DFT results

When ilmenite zinc metastannate is calculated with optB88-vdW, the hole mass (harmonic mean over directions) is 2.762 m_e. When tetragonal YSc2InN4 (I-4m2) (+2% biaxial strain in the (001) plane) is calculated with GGA-PBE (remark: doubtful), the hole mass (harmonic mean over directions) is 0.292 m_e. We ran GGA-PBE on Mg2ZrSnS6 (R3) and found that its hole mass (harmonic mean over directions) is 1.141 m_e. When SrC2N2Se2 (C2/c) (-1.2% uniaxial strain along [001]) is calculated with PBE+D3(BJ) (remark: doubtful), the hole mass (harmonic mean over directions) is 2.215 m_e. When demicheleite-(Br) (bismuth sulfide bromide) is calculated with r²SCAN+D3(BJ) (remark: doubtful), the hole mass (harmonic mean over directions) is 0.926 m_e. We ran GGA-PBE on rhombohedral YIn2GaO6 (R3) (+2% uniaxial strain along [1-100], other dimensions held) (remark: doubtful) and found that its hole mass (harmonic mean over directions) is 1.915 m_e. When InGa4P5 (R3m) (at 0.5 GPa) is calculated with GGA-PBEsol, the hole mass (harmonic mean over directions) is 0.252 m_e. We ran GGA-PBEsol on Y3ReO8 (Cmcm) and found that its hole mass (harmonic mean over directions) is 2.565 m_e. We ran LDA on monoclinic Ga5AlN6 (Cm) (-3.6% uniaxial strain along [010], other dimensions held) and found that its hole mass (harmonic mean over directions) is 0.497 m_e. When Pb3MgSe4 (R-3m) is calculated with GGA-PBE, the hole mass (harmonic mean over directions) is 0.162 m_e, the shear modulus (Hill average) is 25.54 GPa, the Young's modulus (Hill average) is 65.44 GPa, the elastic constant C11 is 77.75 GPa and the elastic constant C12 is 33.16 GPa. We ran SCAN on cubic cesium germanium trichloride (Pm-3m) (on the lattice of CsGeBr3) and found that its hole mass (harmonic mean over directions) is 0.173 m_e. When PbSnO3 (P4mm) is calculated with LDA, the hole mass (harmonic mean over directions) is 0.856 m_e. We ran revTPSS on tetragonal LaYAl2O6 (I-42m) (remark: doubtful) and found that its hole mass (harmonic mean over directions) is 1.047 m_e. When cubic Na2LiAlH6 (Fm-3m) (+2% uniaxial strain along [110]) is calculated with GGA-PBEsol (remark: doubtful), the hole mass (harmonic mean over directions) is 0.600 m_e. We ran GGA-PBE on tetragonal lead scandium tantalate (P4/mmm) (at 2 GPa) (remark: doubtful) and found that its hole mass (harmonic mean over directions) is 0.506 m_e. We ran GLLB-SC on monoclinic Ga5AlP6 (Cm) (-2% biaxial strain in the (001) plane) and found that its hole mass (harmonic mean over directions) is 0.277 m_e. We ran GGA-PBEsol on rhombohedral AgNaCl2 (R-3m) (remark: doubtful) and found that its hole mass (harmonic mean over directions) is 1.381 m_e. We ran r²SCAN on beta-copper mercury iodide (I-42m) (-1.2% biaxial strain in the (100) plane) and found that its hole mass (harmonic mean over directions) is 0.521 m_e, its energy relative to the unstrained cell is 0.795 meV/atom and its mean in-plane stress, positive in tension is -0.285 GPa. We ran GGA-PBEsol on orthorhombic Mg2HgZnO4 (Amm2) (remark: doubtful) and found that its hole mass (harmonic mean over directions) is 0.840 m_e. When AlB5P6 (Cm) (+1.6% uniaxial strain along [100], other dimensions held) is calculated with GGA-PBE, the hole mass (harmonic mean over directions) is 0.307 m_e, the energy relative to the unstrained cell is 3.043 meV/atom and the uniaxial stress, positive in tension is 4.699 GPa. We ran GGA-PBE on Pb3ZrTi2O9 (Pm) (remark: doubtful) and found that its hole mass (harmonic mean over directions) is 0.501 m_e. We ran LDA on trigonal PbZnSSe (P3m1) and found that its hole mass (harmonic mean over directions) is 0.538 m_e. When trigonal PbHf2SiO8 (P3m1) is calculated with GGA-PBE, the hole mass (harmonic mean over directions) is 3.961 m_e. We ran GGA-PBEsol on orthorhombic Mg3Zn4O7 (Imm2) and found that its hole mass (harmonic mean over directions) is 1.165 m_e. We ran GGA-PBE on tetragonal Cu4HfS4 (I-42m) and found that its hole mass (harmonic mean over directions) is 1.245 m_e. We ran SCAN on PbAl2HfO6 (P4/mmm) (remark: doubtful) and found that its hole mass (harmonic mean over directions) is 0.471 m_e. When rhombohedral ScZnInO4 (R3m) is calculated with r²SCAN (remark: doubtful), the hole mass (harmonic mean over directions) is 1.933 m_e. We ran GGA-PBE on rhombohedral LiNbS3 (R3c) (-4.5% biaxial strain in the (0001) plane, other dimensions held) and found that its hole mass (harmonic mean over directions) is 0.540 m_e, its energy relative to the unstrained cell is 30.03 meV/atom and its mean in-plane stress, positive in tension is -6.010 GPa. We ran optB88-vdW on YSc2In2N5 (Imm2) (-1% biaxial strain in the (001) plane) and found that its hole mass (harmonic mean over directions) is 0.397 m_e. We ran r²SCAN on rhombohedral LaScB2Se6 (R-3) (on the lattice of LaScB2S6) and found that its hole mass (harmonic mean over directions) is 0.453 m_e. When spinel cadmium indate (+1.6% biaxial strain in the (001) plane) is calculated with GGA-PBE (remark: doubtful), the hole mass (harmonic mean over directions) is 1.837 m_e. We ran GGA-PBEsol on triclinic Ba4Hf3ZrS12 (P-1) and found that its hole mass (harmonic mean over directions) is 0.337 m_e.